Computed values

We ran a mean-field microkinetic model on rev-vdW-DF2 (worse than guessing on published processes) on thermal atomic layer deposition of ScSi on ScSi(010) (Sc/Si-terminated, axes c < a < b), first dose ScCl3, second dose SiH3N(CH3)2 (doses: 10 Pa for 2 s then 100 Pa for 10 s, with 5 s purges) (remark: this model missed its lab check; the model has no silicide that is richer in Si; no growth of ScSi, with solid SiC favoured; that may be false, as this functional puts deposition too far uphill) and found that its net areal density of Sc atoms added per cycle at 400 °C is 0.00 atoms/nm².